Computed values

With r2SCAN+rVV10, we obtain for a randomly substituted solid solution of HgTeS (S content 62.9%) (F-43m) an avg. NN spacing (Hg–Te) of 2.80 Å and an avg. NN spacing (Hg–S) of 2.57 Å.
With r2SCAN+rVV10, we obtain for a monoclinic Ba3Mg2Sb4(0 1 0) slab (C2/m) (Ba3Mg2Sb4 termination above Ba3Mg2Sb4) an E_surf of 0.78 J m-2.
Calculations on a K-for-Ba substitution (K(Ba)) in orthorhombic BaGe2O5 (Cmce) with r2SCAN with HSE06 band edges (remark: further charges may be stable) yield an acceptor ionization energy (-/0) of 1.13 eV and a transition level ε(-/0) measured down from the CBM of 2.78 eV.
Calculations on an orthorhombic Mg2WO5(1 0 0) slab (Cmcm) (Mg2WO5 termination above Mg2WO5) with r2SCAN yield a directionally averaged tensile surface stress of -0.2 N/m.
With r2SCAN with HSE06 band edges, we obtain for Sr vacancy in SrCaSi (Pnma) (in the growth that favours it most) (remark: further charges may be stable) a formation energy with the Fermi level at midgap of 2.00 eV.
With HSE06, we obtain for monoclinic TiGe2F8 (C2/m) a calculated monolayer bandgap E_g of 4.09 eV.
With r2SCAN, we obtain for a neutral O monovacancy (V(O)) in C-type Lu2Si2O7 (O-rich growth conditions, 2c site at fractional coordinates (0, 0, 0.5)) a formation enthalpy of 5.95 eV.
Calculations on a rhombohedral Li8PtO6(0001) slab (R-3) (3 Li termination above 3 O) with r2SCAN yield an E_surf of 0.54 J m-2.